Simulation summary

PET-OMAD-S (machine-learned potential) predicts that rhombohedral BaMgAgGa (space group R3m, No. 160) (+2.4% axial strain in the [0001] direction) has a volume per atom of 28.0 A^3/atom.